Task: estimate the GGA-PBEsol result for La/Ga co-doped BaTiO3 perovskite (1 La replacing Ba and 1 Ga replacing Ti per 8 f.u.) (SG R3m, 1 SQS cell, unstressed) (remark: not checked against measurements).
Answer: lowest optical phonon frequency ω(Γ) for the 40-atom cell with no LO-TO correction 75 cm^-1 and Gamma-point frequency of the top optical branch (40-atom cell, nonanalytic term omitted) 775 cm^-1